At the vdW-DF-C09 level, orthorhombic Ir₅V (100) in #65 (7.6 Å film) shows a N(E) within ~0.2 eV of EF of 1.120 states/eV per atom.
At the r2SCAN meta-GGA level, Na2LiRh3S6 in R-3 shows a compression modulus of 75 GPa.
At the HSE06 hybrid DFT level, a sulfur atom occupying a selenium lattice site in monoclinic CaCs₂Se₂ in #15 (1 in 12) shows a theoretical largest energy gap near the Fermi level of 3.069 eV and a theoretical energy gap between occupied and unoccupied states of 3.069 eV.
At the WC level, a tungsten atom occupying a platinum lattice site (site 1 of 2) in D0c AlPt₃ (16.7% W) shows a N(E) within ~0.4 eV of EF of 0.845 states/eV per atom.
According to SevenNet-0 (machine-learned potential), a neutral oxygen monovacancy in trigonal SrSbAsO₆ in #149 (27-atom cell, from the pure elements) has a formation enthalpy of 3.3 eV.
At the HSE06 hybrid DFT level, orthorhombic Mo₆WTa₅ (001) in #71 (20.3 Å film) (remark: doubtful: it includes the strain energy of another functional's geometry) shows a surface energy of 3.1 J/m².
According to r2SCAN+D3(BJ), a neutral tellurium self-interstitial in trigonal SbTeCl in #156 (27-atom cell, from the pure elements) (remark: doubtful) has a formation enthalpy of 1.8 eV.
According to BLYP, hexagonal K₄Na₂AsBi in #187 has a theoretical energy gap between occupied and unoccupied states of 0.092 eV.
According to SCAN+rVV10, neutral carbon in an interstitial position in trigonal La₃N₂S in #164 (24-atom cell) has a N(E) within ~0.4 eV of EF of 0.217 states/eV per atom.
According to HSE06 hybrid DFT, KYIn2Br6 in R3 has a theoretical largest energy gap near the Fermi level of 3.851 eV and a theoretical energy gap between occupied and unoccupied states of 3.851 eV.
According to SevenNet-0 (machine-learned potential), monoclinic SnPb₃TeSSe₂ in #12 (remark: doubtful: the cell and its end members may not have kept one structure) has a mixing energy relative to Pb₃SnS₂Se₂ and Pb₃SnTe₂Se₂ in the R-3m structure of 20.89 meV per atom.
At the DFT-LDA level, RhCu2In in I-4m2 shows a N(E) within ~0.2 eV of EF of 0.343 states/eV per atom and an average Fermi velocity of 7.436 10⁵ m/s.